Calculated properties

At the HSE06 level, an N vacancy with added S near the interface of Si3N4 on the polar faces of GaN (1.4 Å into the GaN from interface 1, the Ga face, (0001), of GaN against Si3N4) (remark: one site in one model; shallow levels aren't counted) shows a charge state stable throughout the band gap of GaN of 1 e.

At the HSE06 level, an N dangling bond backed by three Ga, with the N replaced by O, near the HfO₂/GaN(0001) interface (1.3 Å inside GaN from interface 2, HfO₂/GaN on the (0001̄) N face) (remark: one site in one model; shallow levels aren't counted) shows a charge state stable throughout the band gap of GaN of 0.00 e.

At the HSE06 level, substitutional O on the N site near the interface of Al₂O₃ on GaN(0001) (in GaN, 6.1 Å from interface 2 (GaN (0001̄), N face, against Al₂O₃), 4 Ga neighbours) (remark: one site in one model; shallow levels aren't counted) shows a charge state stable throughout the band gap of GaN of 1 e.